Q: What does hybrid DFT (HSE06) give for orthorhombic ZnAc2O4 (Pnma, No. 62)?
A: The volume is 18.8 Å³/atom.

Task: estimate the DFT (r2SCAN) result for K4RuSb3F24 (Pmmm).
Answer: volume 16.4 Å³/atom